| Formula | Space group | Theory | Result |
|---|---|---|---|
| rhombohedral Al3InP4 | R3m, rhombohedral | DFT-PBEsol | electron effective mass 0.33 electron masses |
| trigonal Sc2LuMg3 | P-3m1, trigonal | DFT (LDA) | volume 22.3 Å³ per atom |